Computed values

According to HSE06, SrRu2GeAs (I4mm) (+2% biaxial strain in the (001) plane) has a density of states N(E) averaged over approximately E<sub>F</sub> ± 0.2 eV of 0.359 states/eV per atom, a strain energy of 11.95 meV atom⁻¹ and an avg. in-plane stress (+ = tension) of 5.059 GPa. At the HSE06 level, MgSc<sub>2</sub>Pd<sub>3</sub> (P4/mmm, tetragonal) (at a pressure of 10 GPa) (remark: doubtful) shows a density of states N(E) averaged over approximately E<sub>F</sub> ± 0.2 eV of 0.428 states/eV per atom. According to HSE06, Sc2HfCu (P4/mmm) has a density of states N(E) averaged over approximately E<sub>F</sub> ± 0.2 eV of 0.897 states/eV per atom and an average v<sub>F</sub> of 3.006 10⁵ m/s. According to HSE06, Ta<sub>4</sub>V<sub>3</sub> (P6/mmm, hexagonal) has a density of states N(E) averaged over approximately E<sub>F</sub> ± 0.2 eV of 0.677 states/eV per atom.